According to r²SCAN+rVV10, the Zn₃Se₂S(133̄) surface (Cc) has a specific surface energy of 0.60 J/m^2. According to HSEsol, MgHg2Cd8TcS12 (P1) has a calculated density of 5.13 g/cm^3 and an energy relative to competing phases of 117 meV atom⁻¹. According to a learned potential, on a structure that the potential relaxed and DFT didn't, La2HfSi3O10F2 (Cc) has a volume after relaxation with a machine-learning interatomic potential instead of DFT of 12.57 A^3/atom, a MLIP formation energy (MLIP-relaxed structure, no DFT relaxation) of -3.588 eV/atom and a MLIP energy above competing phases (MLIP-relaxed structure, no DFT relaxation) of 110 meV atom⁻¹. According to DFT-r2SCAN, Ba2LaReO6 (P21) has a modulus of rigidity (G) of 35 GPa and a Young's modulus of 95 GPa. At the r²SCAN+U level, ZnMnTeO₆ (P3̄1c) shows a surface oxygen vacancy formation energy of 2.27 eV. According to DFT-r2SCAN, the (101) surface of BeSiB2 (I41/amd) has a specific surface energy of 1.59 J/m^2. At the DFT-r2SCAN level, BaPdCd₂ (Cmcm) shows a calculated energy gap of 0.00 eV. According to r²SCAN+rVV10, MgHgSn₂P₄ (I4̄) has a calculated density of 4.88 g/cm^3, an energy relative to competing phases of 43 meV atom⁻¹ and an energy of cohesion of 3.16 eV/atom. According to r²SCAN0, Ca₁₅PdO₁₆ (P4₂/mmc) has a volume of 12.5 A^3/atom. According to DFT-HSE06, BaWS₄ (Pnma) has a calculated smallest direct band-gap energy Eg,dir of 2.34 eV and a calculated band gap with SOC of 2.18 eV. At the DFT-r2SCAN level, Ta₈Au₃C₄ (P3̄m1) shows a modulus of rigidity (G) of 104 GPa and a Young's modulus of 273 GPa. At the DFT-r2SCAN level, the (10-12) surface of Hf2Zr3N4 (P-3m1) shows a WF of 2.84 eV. At the DFT-PBEsol level, a neutral N vacancy in Hf3NbN4 (I4/mmm) (N-rich) shows a ΔEf of 1.68 eV. At the DFT-r2SCAN level, CrGe₂ (I4/mcm) shows a modulus of rigidity (G) of 75 GPa and a Young's modulus of 165 GPa. At the DFT-r2SCAN level, the (11-1) surface of ThZrO4 (P21) shows a specific surface energy of 1.09 J/m^2. At the DFT-r2SCAN level, CaIr₂SiAs (P4/nmm) shows a magnetic moment per atom of 0.00 μB per atom. According to a hydrogen-like model (on r²SCAN's band mass), the Fe_Co defect in half-Heusler HfCoSb (remark: a hydrogen-like estimate) has an acceptor ionization energy ΔEA from the valence band edge of 0.03 eV and a depth of the defect's deepest level from the nearer band edge of 0.03 eV. At the DFT-r2SCAN level, Ba3LaBC25F5 (R3) shows a volume of 11.7 A^3/atom. According to DFT-r2SCAN, TlY₃O₆ (R3̄) has a magnetic moment per atom of 0.00 μB per atom. At the r²SCAN+rVV10 level, SiTe (P2₁/c) shows a bulk elastic modulus of 26 GPa. At the DFT-r2SCAN level, V₂Mo₃O₁₄ (P2₁/m) shows a bulk elastic modulus of 90 GPa. At the DFT-r2SCAN level, Ti5Si3O (P63/mcm) shows a volume of 13.5 A^3/atom. According to DFT-PBEsol, B-Nb₂O₅ has a magnetic moment per atom of 0.00 μB per atom. According to DFT-r2SCAN, K₁₂Pd₃Pt(HSO₃)₄(SO₃)₄Cl₈ (P1) has a calculated density of 2.86 g/cm^3, an energy relative to competing phases of 60 meV atom⁻¹ and an energy of cohesion of 3.92 eV/atom.